Computed values

Ag$_2$GeHgS$_4$ (space group Pc), point defect H$_{\mathrm{i}}$ by r2SCAN with HSE06 band edges → charge-state transition level (0/+) referenced to the VBM 1.52 eV, donor ionization energy (0/+) 0.01 eV
barium indium phosphide BaInP (space group Pnma), (001) surface, outermost layer In, subsurface Ba by r2SCAN+rVV10 → perpendicular relaxation of the outermost indium atoms away from the slab's central plane 0.18 Å
Al$_x$Pd$_{1-x}$F$_3$ (x = 0.75) (space group R$\bar{3}$c), randomly substituted solid solution by r2SCAN → average aluminum–fluorine nearest-neighbour (NN) separation 1.81 Å, average palladium–fluorine nearest-neighbour (NN) separation 2.01 Å
chalcopyrite zinc tin nitride (space group I$\bar{4}$2d), point defect Sn$_{\mathrm{Zn}}$ by r2SCAN with HSE06 band edges (remark: further charges may be stable) → charge-state transition level (+/2+) referenced to the VBM 1.14 eV, charge-state transition level (+/2+) under the CBM 0.03 eV, donor ionization energy (0/+) 0.01 eV
C6H6BrCuNO4 (space group P21/c) by r2SCAN+rVV10 → layer exfoliation energy 25.9 meV/Å², E$_{exf}$ per atom 31 meV per atom, monolayer ionization potential 3.95 eV, 1L electron affinity 2.71 eV, net moment μ$_{net}$ of the free-standing layer 1 μB per formula unit
ordered Hg$_{0.25}$Cd$_{0.75}$S (space group P$\bar{4}$3m), point defect V$_{\mathrm{Hg}}$ by r2SCAN+rVV10 with HSE06 band edges (remark: further charges may be stable) → ZPL position for electron capture by a center of charge -1 0.87 eV, lattice relaxation energy for electron capture by the -1 charge state 0.51 eV, average phonon energy for electron capture in charge state -1 17 meV, S (Huang–Rhys, lower bound) for e⁻ capture at q = -1 30.0, classical electron capture barrier for charge state -1 0.06 eV
K4ZnAs2 (space group R-3m), Zn vacancy by r2SCAN+rVV10 with HSE06 band edges → unpaired-electron count n$_{unp}$ at a net charge of +1 1, unpaired-electron count n$_{unp}$ at a net charge of 0 0.00
CaRu2GeC (space group Cmcm), (100) surface, ending in CaRu2GeC over CaRu2GeC by r2SCAN → tensile surface stress τ averaged over in-plane directions 1.0 N/m